First-principles data

a free-standing (112) film of 8 cation layers cut from tetragonal (P42/nmc) HfO2, indexed on a 3.6 × 3.6 × 5.2 Å cell, with 1 × (O replaced by 2 Cl) on each face per 36 Å² cell by r2SCAN+rVV10 (remark: not checked against measurements; it may have no barrier to the lower form; only metastable) → vertical distance from cation layer 1 to cation layer 2, counted from the surface and averaged over the upper and lower faces 1.678 Å, vertical distance from cation layer 2 to cation layer 3, counted from the surface and averaged over the upper and lower faces 1.847 Å, vertical distance from cation layer 3 to cation layer 4, counted from the surface and averaged over the upper and lower faces 1.815 Å, vertical distance from cation layer 4 to cation layer 5, counted from the surface and averaged over the upper and lower faces 1.789 Å
RuSi (space group Pm3̄m), disorder due to antisite defects, long-range atomic order 0.91, ordered limit 1, random limit 0 by LDA on PBEsol geometries → N(EF) 0.24 states/(eV atom), E − E_perfect per atom 0.129 eV/atom
the gas-phase dissociation SiMe(vinyl) → Si(vinyl) + CH3 by PBE0-D3(BJ)//ωB97X-D3(BJ) (remark: not checked against measurements) → bond cleavage energy at 0 K 3.04 eV
layered hexagonal AlN co-doped with 12.5 cat% Ca and 12.5 cat% Ti, held flat, fully relaxed Al₃₆Ca₆Ti₆N₄₈ supercell, one special quasi-random structure by DFT (PBEsol) (remark: not checked against measurements) → total energy difference with respect to the wurtzite phase 126.1 meV per formula unit
InGaZnO₄ (amorphous, low density, 5.24 g/cm³), In atom (with a share of the trapped electrons; neighbours O at 2.06, 2.18 and 2.19 Å; nearest metal Zn at 2.63 Å; 1.86 Å from the defect) at an O vacancy (charge 0; the missing O was bonded to 1 In and 3 Zn; nearest metals Zn at 1.8 Å, In at 1.9 Å, Zn at 2.3 Å and Zn at 2.7 Å) by r2SCAN meta-GGA (remark: a learned potential made the glass) → increase in s-electron count within the atomic sphere relative to the same atom without the defect 0.15
decomposition of chemisorbed or physisorbed CH₂CCCHCHC to surface-bound CHCCCHCHC and H on Ni/Si-terminated NiSi(111) by RPBE//rev-vdW-DF2 → forward activation barrier from the adsorbed reactant 1.48 eV
[Ag(C₂H₂N₃)(H₂O)] in aqueous solution, linear, singlet, ligand bound by 1 ring N; ligand, in any protonation state: 1,2,4-triazole by ωB97M-V/SMD//B3LYP-D4 with no outer waters → Wiberg bond index between Ag and the ring N of the ligand 0.35, Wiberg bond order between Ag and coordinated water 0.18
unsupported (100) slab of rutile TiO₂ (space group P42/mnm) containing 6 cation layers, 2×2 supercell, 2 × (O adsorbed as peroxide) per 54 Å² cell on each surface by r2SCAN+rVV10 (remark: not checked against measurements; the k-mesh can miss a band edge) → depth of the bulk conduction band minimum below the mean vacuum level of the two faces 5.54 eV
reaction Hf(N(CH3)2)N* → Hf(N(CH3)2)* + N* on Hf/N-terminated HfN(100) by RPBE//rev-vdW-DF2 (remark: the program warned about an electronic state; the saddle has no imaginary mode on a rigid slab; the top lies below the separated reactants or products) → forward activation barrier from the adsorbed reactant 2.65 eV
Al3Y (space group P63/mmc), 0.2 at.% excess Al by PBEsol + dilute-defect thermodynamics (remark: the same calculation in r2SCAN missed its lab check on diffusion in compounds; a lower path may exist) → c-axis effective activation energy for diffusion mediated by Y vacancies at 300 °C, E_f + Em 4.12 eV, Q2V,eff (∥ c, 300 °C), E_f,2V + Em,2V 4.25 eV, c-axis effective activation energy for diffusion mediated by Y interstitials at 300 °C, E_f + Em 7.37 eV
reactant complex of the gas-phase oxidative addition Ir(EtCp) + HI → IrH(EtCp)I, triplet spin state by PBE0-D3(BJ)//ωB97X-D3(BJ) (remark: not checked against measurements; strong spin-orbit coupling is left out) → enthalpy change from the free reactants at 298 K -127.6 kJ/mol
CuAl₂ (space group I4/mcm), Iᵢ migration, on the way I takes a site of Al and pushes that atom out, at the highest saddle for diffusion along [001], I next to 7 Al and 4 Cu, host Al displaced off the lattice sites by r2SCAN meta-GGA → shortest I-Al interatomic distance 2.68 Å, shortest I-Cu interatomic distance 2.71 Å, distance from I to the nearest ideal Al lattice site (vacant) 1.03 Å
N in the Σ5 (001) twist grain boundary of FCC Cu, 1 solute atom per 0.64 nm² by RPBE (remark: only its sign in r2SCAN was checked against measurements) → ΔW_sep per solute atom (Rice-Wang), solute at the most stable site of either fracture surface, negative for embrittlement -0.94 eV
methyl-terminated amorphous SiO₂ with residual OH (2.8 Si-CH₃ and 1.4 OH per nm²), a model of SiOCH, tetrakis(dimethylamido)hafnium adsorbed on a full inhibitor layer of (dimethylamino)trimethylsilane (bound by SiMe3(NMe2) + H* → SiC3H9* + C2H7N; 0.7 per nm²), in-plane cell area 1.45 nm² by transition-state theory on ωB97M-V//r2SCAN+rVV10 (remark: not checked against measurements; one patch of a glass that a learned potential made; the slab may have a lower form; with estimated vibrations) → kB T² d ln k_des/dT for molecular desorption at 250 °C 0.85 eV, log10(k_des/s⁻¹) for molecular desorption at 150 °C 9.0, log10(k_des/s⁻¹) for molecular desorption at 250 °C 11.0, log10(k_des/s⁻¹) for molecular desorption at 350 °C 12.2
reaction Ru(CH2CHCHCH2)(PhEt)* → Ru(PhEt)* + CH2CHCHCH2* on Ru(0001) precovered with 10.1 H per nm², 1.59 nm² cell, PhEt: ethylbenzene by RPBE//rev-vdW-DF2 (remark: the barrier may be far too high, as the path may not begin at the reactant's lowest pose; the search may have missed a lower arrangement of the layer; the saddle is mainly another motion than the bond's breaking) → forward activation barrier from the adsorbed reactant 1.58 eV, saddle-point energy with respect to the gaseous reactant 1.60 eV, difference in gas-referenced transition-state energy between the covered and clean surfaces (covered − clean) 1.14 eV
tetragonal (P42/nmc) ZrO2 with Ba on 3.12% of the cation sites and compensating vacancies on 1.56% of the O sites, clamped to the polar phase's (111) plane at 0% biaxial strain, in its own lowest orientation, one quasi-random Zr31BaO63 cell by r2SCAN+rVV10 → average Bader charge per Ba atom 1.53 e, average Bader charge per Zr atom 2.69 e, average Bader charge per O atom -1.35 e
electron ionization of gaseous MoO₂Cl(NH₂) with neutral loss of MoO₂Cl to leave NH₂⁺ and 2 free electrons by B2GP-PLYP-D3(BJ)//ωB97X-D3(BJ) (remark: not checked against measurements) → thermochemical threshold at 0 K 15.11 eV
α-GaN, silicon incorporated on the gallium sublattice, charge +1, C3v symmetry, local vibrational mode: the 5th highest of 5, in a phonon gap by r2SCAN meta-GGA → mode kinetic energy fraction on the defect Si 0.41, fraction of the mode's kinetic energy on one N atom 1.79 Å from the defect Si atom 0.12, fractional contribution to the mode's kinetic energy from the largest contributor of 3 nitrogen atoms 1.78 Å from the defect's silicon 0.06, proportion of the vibrational mode's kinetic energy carried by an N neighbour 1.78 Å away from the Si of the defect (2nd greatest share of 3 such neighbours) 0.06, fraction of the mode's kinetic energy on an N atom 1.78 Å from the defect's Si (3rd largest fraction among 3 such atoms) 0.05, inclination to the c axis of the motion of the silicon atom in the defect 1 deg
hydroxylated α-Al₂O₃(0001) termination with 15.3 μ-OH/nm², C atom (in C6H16HfN2; bonded to 3 H and C; one of 2 alike) of the adsorbed product of the step O-H* + O-Hf(NEtMe)3* → (O)2Hf(NEtMe)2* + HNEtMe (earlier: Hf(NEtMe)4 binds at O-H and loses NEtMe as HNEtMe), θ = 0.73 nm⁻² by r2SCAN+rVV10 (remark: the product may have lower forms) → smallest bonded C–H distance 1.09 Å, longest C-H bond distance 1.10 Å, C-C bond distance 1.52 Å, height h above the top non-H atom of the adsorbate-free slab 3.1 Å
Pt₂B (space group P6₃/mmc), r2SCAN-relaxed structure by LAK (remark: the lattice has imaginary phonons at 295 K in one or more functionals) → ρ₀λ product along a (constant mean free path approximation) 8.44 ×10⁻¹⁶ Ω m², (ρ₀λ)_c, constant mean free path 9.95 ×10⁻¹⁶ Ω m², product of bulk resistivity and electron mean free path ρ0λ (constant λ, conductivity averaged over directions) 8.89 ×10⁻¹⁶ Ω m²
the product complex of the gas-phase reaction MoOF4 + Si(OH)3(Si(OH)3) → MoO(Si(OH)3)F3 + SiF(OH)3, singlet; second reactant: a molecular model of an oxygen vacancy, which is an Si-Si bond; surface modeled: silica by PW6B95-D3(BJ)//ωB97X-D3(BJ) (remark: not checked against measurements) → enthalpy change from the free reactants at 298 K -155.8 kJ/mol
reaction Al(C2H5)3* + Ti(N(CH3)2)2Cl2* → Al(C2H5)3Cl* + Ti(N(CH3)2)2Cl* on Al-terminated γ-TiAl(110) by r2SCAN+rVV10//rev-vdW-DF2 (remark: this method puts whole depositions too far uphill; the slab's lower magnetic state isn't used) → reaction energy for separately adsorbed reactants and products 0.42 eV
gas-phase reaction HfCpCl3 + HOSiH2OSiH2OH → Hf(OSiH2OSiH2OH)Cl3 + CpH, second reactant: a molecular model of a pair of neighbouring silanols; surface modeled: silica by CCSD(T)//ωB97X-D3(BJ) (remark: not checked against measurements; the new group bends back onto the metal, which a surface may not allow) → molar reaction enthalpy ΔrH at T = 298 K -39.0 kJ/mol
unsupported (101) nanosheet comprising 6 cationic layers of t-HfO₂ (P42/nmc), indexed with a = 3.6 Å, b = 3.6 Å, c = 5.2 Å, clean slab, 2 Hf replaced by Nd in the middle layers, with 1 O vacancy, per 45 Å² cell by one-shot HSE06 on r2SCAN+rVV10 orbitals and geometries (remark: not checked against measurements; includes the doped film's leaving its phase; the k-mesh can miss a band edge; 4f levels left out) → ionization energy of the surface with the higher vacuum level 7.64 eV, IP (surface with the lower vacuum level) 7.18 eV, higher-vacuum-level-side electron affinity 2.17 eV, electron affinity Eea of the termination with the lower vacuum energy 1.71 eV, computed band-gap energy (counting any surface states) 5.47 eV
atomic F adsorbed on bare WC(0001), ending in W, coverage 1.14 per nm² by r2SCAN+rVV10 → total Bader charge summed over the adsorbate atoms, net of nuclear charge -0.74 e, ΔWF on adsorption -0.18 eV, modulus of the adsorbate's Hirshfeld-projected spin magnetic moment 0.00 μ_B
bare Si₀.₅Ge₀.₅(100) slab with surface dimers buckled in a p(2 × 2) pattern, surface Si atom (bonded to Si and 2 Ge, and to I of the adsorbate; 0.6 Å below the adsorbate-free surface's top heavy atom) beside reacted SiH2I2 (split into H2ISi (on Ge and Si) and I (on Si)), θ = 0.82 nm⁻² by HSE06 ΔSCF on r2SCAN+rVV10 geometries (remark: its lab check passed, but had no case like this; one random arrangement of the alloy; other products may be lower) → Si 2p3/2 core-level binding energy (CLBE, from the surface's pre-adsorption vacuum level, aligned to one measured peak) 104.88 eV, binding energy offset of the silicon 2p3/2 photoemission peak from the substrate's own peak 0.65 eV
fluorinated w-ZnO(101̄0) (11.9 F/nm²), reaction Zn(CF3COO)2* → Zn vacancy + Zn(CF3COO)2(g) at a top Zn atom (originally bonded to 4 F and 1 O), 1.34 nm² slab cell by rev-vdW-DF2//r2SCAN+rVV10 (remark: not checked against measurements; the surface is metastable, as it has a lower form) → E_des(etch product) 2.75 eV
gas-phase reaction e + SnH₂(OH) → SnH₂⁺ + OH + 2e (dissociative ionization, cation as a weakly bound fragment complex) by r2SCAN-D4//ωB97X-D3(BJ) (remark: not checked against measurements) → thermochemical threshold at 0 K 10.67 eV
Pca2_1 HfO₂ (001) slab in vacuum (6 cation layers), polar axis c, 1×2 cell, with 2 × (OH⁻ added on the positive face and H⁺ added on the negative face), doped with 1 Al for Hf and 1 F for O per 52 Å² cell, dopants in the outermost cation layer at the polarization's negative face by r2SCAN on r2SCAN+rVV10 geometries (remark: not checked against measurements; sensitive to the arrangement of H) → ΔE_vac(doped) − ΔE_vac(undoped) with ΔE_vac taken as positive minus negative polar face -1.08 eV
zinc blende GaP, indium incorporated on the gallium sublattice by DD-RSH-CAM → minimum In–P interatomic distance in charge state 0 2.47 Å, magnitude of the In displacement from its lattice site for defect charge 0 0.03 Å
reaction InFCl⁺(g) → InF⁺(g) + Cl(g) by ωB97M-V//ωB97X-D3(BJ) (remark: not checked against measurements) → reaction energy for dissociation at 0 K 3.25 eV
L12 Zr₃In, r2SCAN-relaxed structure by LAK → average Fermi velocity 4.16 ×10⁵ m/s